Calculated properties

compound, symmetry, case, method, remark, result
HfTi₄N, C2/c, ε_biax = +2.4% in the (010) plane, PET-MAD-S 1.6 (machine-learned potential), -, strain energy per atom 12.64 meV/atom; average in-plane stress (tensile positive) 5.248 GPa
ordered Al₀.₅Ga₀.₅, R-3m, ε_biax = -1.5% in the (0001) plane, OFR2, "doubtful: the k-mesh, or the interpolation on it, may be too coarse", strain energy per atom 4.818 meV/atom; average in-plane stress (tensile positive) -2.409 GPa
ordered K₀.₅Na₀.₅TlCl₄, I-4, -2% axial strain in the [100] direction, r2SCAN meta-GGA, -, strain energy per atom 0.810 meV/atom; σ_uniaxial (tensile > 0) -0.385 GPa
TiPt2Al4, R-3m, "+1.5% biaxial strain in the (11-20) plane, other dimensions held", SevenNet-l3i5 (machine-learned potential), -, strain energy per atom 6.866 meV/atom; average in-plane stress (tensile positive) 4.442 GPa
LiAcFeH6, P3m1, -1% uniaxial strain along [0001], GGA-PBEsol, -, strain energy per atom 0.319 meV/atom; σ_uniaxial (tensile > 0) -0.899 GPa
Ga₂Se₂Te, I4₁md, ε_biax = +0.75% in the (001) plane, MACE-MPA-0 (machine-learned potential), -, strain energy per atom 0.564 meV/atom; average in-plane stress (tensile positive) 0.395 GPa
FeTi₂Ga₂, P4/mbm, "+3% equibiaxial strain in (001), other strain components zero", GGA-PBEsol, doubtful, strain energy per atom 22.80 meV/atom
GaAl₂P₃, P3m1, +1.6% axial strain in the [0001] direction, r2SCAN meta-GGA, -, strain energy per atom 2.585 meV/atom; σ_uniaxial (tensile > 0) 2.586 GPa
Cs₂AgCuBr₆, I4/mmm, "+3% equibiaxial strain in (001), other strain components zero", r2SCAN meta-GGA, -, strain energy per atom 7.605 meV/atom; average in-plane stress (tensile positive) 1.164 GPa
Ag4CuNiSn2, Pm, -0.5% uniaxial strain along [100], PET-OMat-S (machine-learned potential), -, strain energy per atom 0.041 meV/atom; σ_uniaxial (tensile > 0) -0.157 GPa
K₄InBrCl₄, Cm, "+2.4% equibiaxial strain in (001), other strain components zero", CHGNet 0.3.0 (machine-learned potential), -, strain energy per atom 3.992 meV/atom; average in-plane stress (tensile positive) 0.726 GPa
TiPd₃, Pmmn, ε_biax = +3% in the (001) plane, r2SCAN meta-GGA, -, strain energy per atom 22.39 meV/atom; average in-plane stress (tensile positive) 7.746 GPa